Simulation summary

LiPd₂Ga [I4/mmm] was studied in r²SCAN, where its energy above the convex hull of competing phases equals -63 meV per atom and its density of states at the Fermi energy equals 0.22 per eV per atom.

Within r²SCAN, YbIr₄Ge₂P₁₀ [C2/m] (remark: with spin-orbit coupling) is found to have an energy above the convex hull of competing phases of 49 meV per atom.

BiMnGeO₅ [Pbam] was studied in r²SCAN+U, where its energy above the convex hull of competing phases equals 27 meV per atom.

Within r²SCAN, HfTa₈Pt₈AuGa₉ [P31m] is found to have an energy above the convex hull of competing phases of 20 meV per atom.

HfZrN2 [R-3m] was studied in r²SCAN (remark: with spin-orbit coupling), where its energy above the convex hull of competing phases equals 51 meV per atom.

Within r²SCAN, Au2Be [I4/mmm] is found to have an energy above the convex hull of competing phases of -5 meV per atom and a density of states at the Fermi energy of 0.23 per eV per atom.

Within r²SCAN+U, TiV₂O₆ [Pmn2₁] is found to have an energy above the convex hull of competing phases of 14 meV per atom.

Within r²SCAN+rVV10, MgP4 [P41212] is found to have an energy above the convex hull of competing phases of -108 meV per atom.

WTeSe [P-3m1] was studied in r²SCAN+rVV10 (remark: with spin-orbit coupling), where its energy above the convex hull of competing phases equals 56 meV per atom.

Within r²SCAN, Si₃B₃O₉N [R32] is found to have an energy above the convex hull of competing phases of 54 meV per atom.

Within r²SCAN+U, W₃Si₂O₁₃ [P1] is found to have an energy above the convex hull of competing phases of 40 meV per atom.

Within r²SCAN+D4, GeSi₂As [P-3m1] is found to have an energy above the convex hull of competing phases of 49 meV per atom.

Within r²SCAN+D4, Y₄ZrN₃Cl₄ [R-3m] is found to have an energy above the convex hull of competing phases of 31 meV per atom.

Within r²SCAN, zirconium nitride (ZrN) [P6₃/mmc] is found to have an energy above the convex hull of competing phases of -92 meV per atom and a density of states at the Fermi energy of 0.10 per eV per atom.

Rh₃PbBiS₂ [R-3m] was studied in r²SCAN (remark: with spin-orbit coupling), where its energy above the convex hull of competing phases equals 43 meV per atom.

Within r²SCAN+U, Ni₃PdPt₂O₉ [P-3] is found to have an energy above the convex hull of competing phases of 5 meV per atom.